Cs2CeI6(111) surface (Fm-3m, cubic), 20.3 Å film by PBEsol+D3 (remark: doubtful: it includes the strain energy of another functional's geometry) → surface energy γ 0.16 J/m²
B2 PtAl (Pm-3m), (110) surface, 6.5 Å film by r²SCAN → surface energy γ 1.10 J/m²
TiRuRhZn(110) surface (F-43m, cubic), 4.3 Å film by GGA-PBEsol → surface energy γ 2.26 J/m²
BeO (F-43m), (110) surface, 8.1 Å film by HSE → surface energy γ 1.52 J/m²
delafossite AgInO2(10-10) surface (R-3m, rhombohedral), 4.7 Å film by WC (remark: doubtful: it includes the strain energy of another functional's geometry) → surface energy γ 1.60 J/m²
In4GaP4Sb(010) surface (Imm2, orthorhombic), 8.4 Å film by GGA-PBEsol → surface energy γ 0.60 J/m²
La2CuAl6Si4(10-11) surface (R-3m, rhombohedral), 3.6 Å film by GGA-PBEsol → surface energy γ 1.23 J/m²
IrNi5(010) surface (Amm2, orthorhombic), 5.1 Å film by PET-OMat-S (machine-learned potential) → surface energy γ 2.41 J/m²
CaRuIrSi2 (I-4m2), (100) surface, 8.2 Å film by LDA (remark: doubtful: it includes the strain energy of another functional's geometry) → surface energy γ 2.23 J/m²
Pd4Au5 (Immm), (010) surface, 8.5 Å film by r2SCAN+SOC (remark: doubtful: it includes the strain energy of another functional's geometry) → surface energy γ 1.61 J/m²
CoPt2Ni3 (P3m1), (11-20) surface, 5.3 Å film by GGA-PBEsol → surface energy γ 2.37 J/m²
CsLaTe2(11-20) surface (R-3m, rhombohedral), 7.0 Å film by GGA-PBEsol → surface energy γ 0.48 J/m²